Simulation summary

Within DFT-PBE, trigonal Cs3Sb2Br9 (P-3m1) (+1% uniaxial strain along [1-100]) (remark: doubtful) is found to have a distance from cesium to the closest atom in its first coordination shell of 4.030 Å.
CsRbCl8 (Pc) (+1.5% biaxial strain in the (100) plane, other dimensions held) was studied in DFT-PBE (remark: doubtful), where its distance from cesium to the closest atom in its first coordination shell equals 3.517 Å.